Computed values

formula, space group, theory, remark, ΔE_mix vs. I-42m BeCdSn2As4 and I-42m BeCdSn2Sb4 [meV/atom]
BeCdSn2SbAs3, Cm, LDA, doubtful: it includes the strain energy of another functional's geometry, 11.40